Computed values

tetragonal Mo3B2(201) grown on cubic GeTe(110) by r2SCAN+rVV10 (remark: this method failed a lab check: work of separation) -> work of separation 2.29 J/m²
film of orthorhombic CaPtO3(010) on tetragonal BaTiO3(210) by r2SCAN+rVV10 with HSE06 band edges -> valence offset (film less substrate) 0.83 eV, conduction offset (film less substrate) 0.66 eV
P63/mmc PtSn(10-10) on R-3c AlF3(11-20) by r2SCAN+rVV10 (remark: this method failed a lab check: work of separation) -> work of separation 0.18 J/m²
cubic Pt(111) on top of rhombohedral GaF3(0001) by r2SCAN+rVV10 with HSE06 band edges (remark: this method failed a lab check: a barrier's change between two metals on one substrate) -> electron barrier 3.02 eV, hole barrier 4.74 eV
Pm-3m VRh3(111) on P63/m PrBr3(10-10) by r2SCAN+rVV10 with HSE06 band edges (remark: this method failed a lab check: a barrier's change between two metals on one substrate; 4f levels left out) -> electron barrier 1.28 eV, hole barrier 3.03 eV
film of tetragonal Ba2CaWO6(101) on monoclinic InGa3N4(010) [wurtzite (11-20)] by r2SCAN+rVV10 with HSE06 band edges -> valence offset (film less substrate) -0.92 eV, conduction offset (film less substrate) 1.14 eV
film of tetragonal ZnSnAs2(110) on cubic InAs(110) by r2SCAN+rVV10 with dielectric-dependent hybrid r2SCAN band edges (remark: not checked against measurements) -> valence offset (film less substrate) 0.06 eV, conduction offset (film less substrate) 0.40 eV
Cc Cu2SiS3(010) on Pm-3m CsBr(110) by r2SCAN+rVV10 -> work of separation 0.37 J/m², shortest distance across 2.35 Å, interface dipole 1.65 eV